Simulation summary

PET-OMat-S (machine-learned potential) gives hexagonal RbAu₄Tl₆ (space group P6̄m2) a bulk modulus K of 34 GPa.

GFN1-xTB (tight binding) gives orthorhombic Ga₂AlAs₃ (space group Imm2) (under uniaxial strain of +0.8% in the [010] direction) (remark: without LO-TO splitting) a highest Γ-point phonon frequency of 322 cm⁻¹.

GW (G₀W₀@PBE) predicts that tetragonal ordered Mg₀.₇₅Zn₀.₂₅O (space group P4/mmm) (under uniaxial strain of -4.5% in the [001] direction) has a calculated band-gap energy of 5.38 eV.

PBE+D3 gives cubic ordered Al₀.₇₅In₀.₂₅P (space group P4̄3m) (-0.5% isotropic strain within the (001) plane) a directionally averaged hole effective mass (harmonic mean) of 0.354 m_0, an E_strain of 0.405 meV atom⁻¹ and a mean in-plane stress (negative in compression) of -0.593 GPa.

GGA-PBE predicts that monoclinic Y₂Sc₃N₅ (space group C2/m) has a volume of 12.8 Å^3/atom.

GGA-PBE predicts that rhombohedral Zn₃InAlO₆ (space group R3m) (-2% isotropic strain within the (0001) plane) has a volume of 11.7 Å^3/atom.

Stillinger-Weber (force field) predicts that monoclinic Hg₂Zn₂SeTe₃ (space group Pm) (+2% isotropic strain within the (001) plane) has an E_strain of 6.037 meV atom⁻¹ and a mean in-plane stress (negative in compression) of 1.642 GPa.

TASK gives Ge2Si3 (space group C2/m) (+2% biaxial strain in the (001) plane, other dimensions held) a calculated band-gap energy of 0.91 eV.